Crystal & Space group & Case & Method & Remark & Result \\
\hline
InGaZnO4 (R3m) with Ti on 25% of the Ga sites (3.1×10²¹ cm⁻³) & - & crystal with Ga and Zn in separate layers, periodic array of neutral dopants, at the undoped r2SCAN lattice, no spin-orbit coupling & LAK on r2SCAN geometries & not checked against measurements; one dopant per cell can't show mixed charge states; dopant states pin the Fermi level, so the carrier count is an estimate & free-electron-to-donor ratio n/N$_D$ 0.61 \\
gas-phase EI fragmentation pathway GeH$_3$Cl + e⁻ → GeH$_2$Cl + H⁺ + 2e⁻ & - & - & B2GP-PLYP-D3(BJ)//ωB97X-D3(BJ) & not checked against measurements & thermochemical threshold at 0 K 17.03 eV \\
clean W(110) & - & SiH3(NSi2H6) adsorbed on a full inhibitor layer of aniline (bound by aniline → C6H6N* + ½ H2; 2.0 per nm²), less one molecule per cell,, in-plane cell area 1.48 nm² & transition-state theory on rev-vdW-DF2//r2SCAN+rVV10 & not checked against measurements; with estimated vibrations & activation energy for molecular desorption from the Arrhenius equation at 250 °C 5.54 eV; common logarithm of k$_{des}$ in s⁻¹ for the molecularly adsorbed species leaving intact at 150 °C -44.4; common logarithm of k$_{des}$ in s⁻¹ for the molecularly adsorbed species leaving intact at 250 °C -31.8; common logarithm of k$_{des}$ in s⁻¹ for the molecularly adsorbed species leaving intact at 350 °C -23.2 \\
amorphous indium gallium zinc oxide with an atomic ratio of In:Ga:Zn = 1:1:2 & - & Zn atom (bonded to 5 O; 2.82 Å from the defect) at interstitial H (charge -1; as a hydroxyl; nearest metals Zn at 2.3 Å, In at 2.5 Å, In at 2.8 Å, Zn at 2.8 Å and Ga at 3.1 Å) & LAK on r2SCAN geometries & such values missed their lab check; a learned potential made the glass; it may ionize in a larger cell; metals trap two of the electrons, and in HSE06 such forms are almost never as stable as charge +1; includes a lasting rearrangement of the glass & electric quadrupole interaction constant C_Q(⁶⁷Zn) 16.2 MHz \\
cluster of 4 Pt atoms on the bare MgO(100) surface & - & adsorbed without reacting with the surface & rev-vdW-DF2 & the same calculation in r2SCAN+rVV10 missed its lab check; the flat form isn't level & energy of the heaped or upright form less the flat-lying form -1.48 eV \\
single Ta atom adsorbed on the fcc Cu(111) surface in each periodic cell & - & A = 89 Å² per surface cell & LAK + Boltzmann transport & the same calculation in r2SCAN missed its lab check; a lower electronic state was found but not used & diffuse scattering fraction 1 - p (0 for specular scattering) 0.739; slope of film resistivity versus inverse thickness per surface, thick-film limit 8.68 μΩ cm nm; cross section for diffuse scattering per defect 47.5 Å²; rise in ρd above the clean-surface value, normalised to one defect per nm² 5.57 μΩ cm nm \\
second transition state in the aqueous cleavage of the Si-F bond of Si(OSiH3)3-F (a cluster model of fluorinated SiO2) by water (helped by F⁻) & - & 3 further explicit waters, etchant at 1 mol/L, associative path; at this point: 2 H transfers & ωB97M-V/SMD//B3LYP-D4 & - & WBI of the Si–F bond to the leaving group 0.44; q$_{IAO}$(central Si) 1.89 e; leaving-fluorine IAO charge -0.62 e \\
gas-phase dipolar dissociation e⁻ + NbO → Nb⁺ + O⁻ + e⁻ & - & - & CCSD(T)//ωB97X-D3(BJ) & not checked against measurements; some of this molecule's thresholds have a large triples correction; an atom's spin-orbit lowering may be too small & thermochemical threshold at 0 K 13.12 eV \\
rhombohedral ZnInGaO$_4$ (indium gallium zinc oxide) & R3m & tantalum-for-zinc substitution, ordered structure, +3 charge state, defect concentration 1×10²⁰ cm⁻³, 300 K, RTA, electron-phonon scattering neglected & r2SCAN + T-matrix and Boltzmann transport & this method missed its lab check on dopants that give free carriers; the defect's scattering is probably a little low; the real, disordered material conducts heat much less well & phonon frequency at 50% cumulative lattice thermal conductivity 1.3 THz; phonon mean-free-path threshold below which 50% of heat conduction occurs 300 nm \\
zinc-blende silicon carbide & - & iridium-for-carbon substitution & HSE06 + a hydrogenic model with r2SCAN's band mass & spin-orbit coupling matters here, and is left out; less sure for a partly filled d or f shell & (+/0) level relative to the valence band maximum 2.19 eV; (+/0) level's depth below the conduction band minimum 0.04 eV \\
C$_2$H$_4$ adsorbed on Zn-precovered Ir(111) with 9.7 Zn atoms per nm² & - & slab cell with a surface area of 1.03 nm² & rev-vdW-DF2 & - & net adsorbate charge (Bader partitioning of the electron density) -0.25 e; ΔΦ$_{ads}$ -0.03 eV; wavenumber of the stiffest harmonic adsorbate mode 2986 1/cm \\
a-TiO$_2$ (4.1 OH/nm²) & - & butanal adsorbed, supercell area 1.46 nm², p$_{gas}$ = 10 Pa & transition-state theory on optB88-vdW//r2SCAN+rVV10 & not checked against measurements; one patch of a glass that a learned potential made & log10 of the equilibrium site occupancy (fraction of sites) by the intact molecule at 250 °C, neglecting reactions -2.5 \\
gas-phase reaction Al2(CH3)4Cl2 → 2 Al(CH3)2Cl & - & - & ωB97M(2)//PBE0-D3(BJ) & not checked against measurements & 298 K dissociation enthalpy 126.2 kJ mol⁻¹ \\
loss of one H atom from adsorbed NH$_2$NH to the Rh(211) surface, leaving NHNH* and H* & - & - & optB88-vdW//rev-vdW-DF2 & not checked against measurements & reaction energy with each species adsorbed separately -0.20 eV \\
one He atom on free-standing graphene with a six-atom hole (one ring) & - & at the transition state for permeation & r2SCAN+rVV10 & - & wavenumber of the guest's highest vibration in the harmonic approximation (sheet immobilised) 186 1/cm; ω$_{harm}$ of the guest (2nd highest mode, fixed sheet) 150 1/cm; imaginary frequency ν$_i$ of the reaction-coordinate mode (fixed membrane) 127 1/cm \\
aqueous Si–Si bond cleavage in Si(SiH$_3$)F$_2$-SiH$_3$ (a cluster model of silicon) by H2O with the assistance of NH$_3$ & - & microsolvated by 3 extra waters, 1 mol/L etchant, associative route, not the most favorable path found & DLPNO-CCSD(T)/CBS//B3LYP-D4 plus ωB97M-V/SMD solvation & this method missed its lab check & activation free energy at 25 °C (largest rise from the reactants or any earlier minimum) 51.1 kJ mol⁻¹ \\
cubic Al (aluminum) & Fm$\bar{3}$m & (111) cleavage with C occupying interstitial sites on the fracture plane, Γ_C = 3.63 nm⁻² (1 per 4 primitive 2D cells), cell charge q = 0, cleaved between atomic planes spaced by 2.30 Å & r2SCAN meta-GGA & - & unrelaxed separation energy at an opening displacement of 0.25 Å 0.148 J/m2; unrelaxed separation energy at an opening displacement of 0.45 Å 0.409 J/m2; unrelaxed separation energy at an opening displacement of 0.55 Å 0.555 J/m2; unrelaxed separation energy at an opening displacement of 0.65 Å 0.702 J/m2; unrelaxed separation energy at an opening displacement of 0.9 Å 1.049 J/m2; unrelaxed separation energy at an opening displacement of 1.4 Å 1.571 J/m2 \\
AlH$_2$Br_ad → AlH$_2$_ad + Br_ad on Al-terminated γ-TiAl (110) & - & - & optB88-vdW//rev-vdW-DF2 & the same calculation in rev-vdW-DF2 missed its lab check & apparent activation energy relative to the gas-phase reactant -1.64 eV \\
loss of H⁻ from CF$_3$OH on gas-phase electron attachment to leave neutral CF$_3$O & - & parent molecule: trifluoromethanol & r2SCAN-D4//ωB97X-D3(BJ) & not checked against measurements & thermochemical threshold at 0 K 4.13 eV \\
gas-phase reaction PMe → P + Me & - & - & a collision-limit estimate on r2SCAN-D4//PBE0-D3(BJ) & not checked against measurements & log10 k$_∞$ (s⁻¹), upper bound, 200 °C -13.2; log10 k$_∞$ (s⁻¹), upper bound, 300 °C -8.1; log10 k$_∞$ (s⁻¹), upper bound, 400 °C -4.5 \\
a-SiO$_2$ surface at a coverage of 4.1 F nm⁻² & - & etch step (*O)2SiF2 + HF(g) + HF(g) → (*O)SiF3 + *OH + HF(g) (HF breaking the Si-O back bond, with a second HF as the proton's relay), cleavage of the 1.61 Å bond of the Si initially coordinated by F at 1.56 and 1.58 Å and O at 1.60 and 1.61 Å, cell area 1.45 nm² & HSE06-D3(BJ)//r2SCAN+rVV10 & one edge is a state of the slab's back; one patch of a glass that a learned potential made; one site of one small amorphous model; the surface is metastable, as it has a lower form & computed E$_g$ of the thin slab before reaction, surface states included 7.63 eV; highest occupied orbital energy of the initial slab on the absolute vacuum scale -9.82 eV; vacuum-referenced lowest unoccupied eigenvalue of the slab prior to the step -2.19 eV; computed HOMO–LUMO gap of the thin slab at the transition state, including surface states 7.62 eV; computed band gap E$_g$ of the thin slab after reaction (surface states included, any gas-phase product removed) 7.63 eV; highest occupied eigenvalue of the reacted slab, referenced to the vacuum level, with no gas-phase products present -9.71 eV \\
amorphous gallium zinc oxide with an atomic Ga:Zn ratio of 1:2 & - & Ga atom (neighbours O at 1.86, 1.89, 2.01 and 2.07 Å; nearest metal Zn at 2.84 Å; 1.97 Å from the defect) with the most spin in its sphere at an O vacancy (charge +1; the missing O was bonded to 1 Ga and 3 Zn; nearest metals Ga at 2.0 Å, Zn at 2.1 Å, Zn at 2.3 Å, Zn at 2.4 Å and Zn at 3.5 Å) & HSE06 on r2SCAN geometries & a learned potential made the glass; this form is never the stable one in HSE06 & integrated s spin density within the atom's PAW sphere 0.081 electrons; spin-up minus spin-down p occupancy of the atom's PAW sphere 0.069 electrons; d-orbital spin population in the atom's PAW sphere 0.007 electrons \\
the first intermediate in the aqueous cleavage of the Si-Si bond of SiH2-SiH2 in the ring SiH2(SiH2)3 (a cluster model of amorphous silicon) by HF & - & 3 further explicit waters, etchant at 1 mol/L, associative path; at this point: adduct & B3LYP-D4/C-PCM & - & distance between the central Si and the leaving Si 2.526 Å; length of the new Si-F bond 1.858 Å; ∠(new bond, bond to LG) 174 ° \\
baddeleyite-type hafnia & - & lead-for-hafnium substitution, spin state with total moment 1 μB for defect charge -1 and 0 μB for defect charge -2 & DD-r2SCAN & one charge is never the lowest (negative U); such values missed their lab check & relaxation energy in charge state -1, from the equilibrium geometry of charge state -2 1.06 eV; Huang–Rhys factor for lattice relaxation after the charge-state change -2 → -1, evaluated in charge state -1 20; effective phonon energy ħΩ in charge state -1, along the -1/-2 configuration coordinate 48 meV; relaxation energy in charge state -2, from the equilibrium geometry of charge state -1 1.11 eV; Huang–Rhys factor for lattice relaxation after the charge-state change -1 → -2, evaluated in charge state -2 21; effective phonon energy ħΩ in charge state -2, along the -1/-2 configuration coordinate 46 meV \\
the gas-phase dissociative ionization e⁻ + W(CO)2(NH3) → W(CO)(NH3) + CO⁺ + 2 e⁻ & - & - & ωB97M-V//ωB97X-D3(BJ) & not checked against measurements & thermochemical threshold at 0 K 16.07 eV \\
a-Si$_3$N$_4$ surface bearing 4.3 NH$_2$ groups and 4.3 NH groups per nm² & - & reaction N-H* + Hf(NEtMe)4 → N-Hf(NEtMe)3* + HNEtMe (Hf(NEtMe)4 = tetrakis(ethylmethylamido)hafnium) at a full inhibitor layer of butanal (bound by butanal → C4H8O*; 0.9 per nm²), in-plane cell area 1.16 nm² & r2SCAN+rVV10 & one patch of a glass that a learned potential made; the slab has a lower form & shorter reacting H-N distance at the transition state 1.25 Å; longer of the two reacting H-N distances at the TS 1.36 Å; shorter reacting Hf-N distance at the transition state 2.27 Å; longer of the two reacting Hf-N distances at the TS 2.50 Å \\
free pair of neutral antimony and cesium atoms & - & zero of energy at infinitely separated atoms, lowest electronic state obtained & scalar-relativistic LDA & not checked against measurements & interaction energy ΔE$_{int}$ at 2.4 Å 0.569 eV; interaction energy ΔE$_{int}$ at 2.6 Å -0.277 eV; interaction energy ΔE$_{int}$ at 2.8 Å -0.912 eV; interaction energy ΔE$_{int}$ at 3 Å -1.279 eV \\
hafnium silicate model compound Si(OH)$_3$-OHf(OH)$_3$ undergoing Si–O cleavage by HF combined with H$_3$O⁺ in aqueous medium & - & 3 extra explicit H2O, [preassociated etchant] = 1 M, associative alternative to the lowest-energy path found & ωB97M-V/C-PCM//B3LYP-D4 & this method missed its lab check; the metal has fewer neighbors than in many solids, so may react far more easily than its film; the metal may hold too few waters; forms with a further bridge, which can be much lower, were left out & activation free energy at 25 °C (largest rise from the reactants or any earlier minimum) 65.2 kJ mol⁻¹ \\
AlH3(N(CH3)3) adsorbed on Al-terminated θ-CuAl2(001) & - & - & rev-vdW-DF2 & - & ΔE$_{ZPE}$ upon adsorption 0.05 eV; net adsorbate charge (Bader partitioning of the electron density) -0.74 e; Δφ on adsorption at 1.46 nm² per adsorbate -1.08 eV; wavenumber of the stiffest harmonic adsorbate mode 3044 1/cm \\
wurtzite AlN & P63mc & interstitial Zn, neutral, 1e20 defects/cm³ & HSE06 (partly with r2SCAN force constants) + T-matrix and Boltzmann transport & the same calculation in r2SCAN missed its lab check & ⟨τ$_{ph}$-def⁻¹⟩ at 2 THz 3.2 ns⁻¹; ⟨τ$_{ph}$-def⁻¹⟩ at 3 THz 23 ns⁻¹; ⟨τ$_{ph}$-def⁻¹⟩ at 4 THz 170 ns⁻¹; ⟨τ$_{ph}$-def⁻¹⟩ at 6 THz 160 ns⁻¹; ⟨τ$_{ph}$-def⁻¹⟩ at 8 THz 160 ns⁻¹; ⟨τ$_{ph}$-def⁻¹⟩ at 12 THz 190 ns⁻¹ \\
the reaction Al(CH3)* + H* → Al* + CH4* on Ni(111) & - & - & harmonic transition-state theory on optB88-vdW//rev-vdW-DF2 & the same calculation in rev-vdW-DF2 missed its lab check on barriers & log10 of the forward reaction rate per site in s⁻¹ at unit coverages and 200 °C -7.6; log10 of the forward reaction rate per site in s⁻¹ at unit coverages and 300 °C -4.0; log10 of the forward reaction rate per site in s⁻¹ at unit coverages and 400 °C -1.5; lg(k$_{rev}$/s⁻¹) at 300 °C, site-normalised, unit coverages 0.6 \\
bond-breaking step NH$_3$* → NH$_2$* + hydrogen adatom on molybdenum (110) with a preadsorbed (CH$_3$)$_3$CN density of 1.7 nm⁻² & - & slab cell with a surface area of 1.75 nm² & harmonic transition-state theory on rev-vdW-DF2 & this method missed its lab check on clean surfaces' barriers; any barrier to entering the layer is left out & decadic logarithm of the reactive sticking coefficient at 300 °C in the absence of blocking by the layer -0.1 \\